1. SiHMe3 adsorbed on Si(100)-(2×1), with one Cl on each dimer atom, coverage 0.85 per nm², intact: rev-vdW-DF2//r2SCAN+rVV10 (remark: not checked against measurements) adsorption energy (negative if bound) -0.26 eV
2. SiH2(NEt2)2 adsorbed on Si0.5Ge0.5(100)-(2×1), with one Cl on each dimer atom, not dissociated, surface concentration 0.41E14 cm-2: HSE06-D3//r2SCAN+rVV10 (remark: not checked against measurements; one random arrangement of the alloy) adsorption energy (negative if bound) -0.57 eV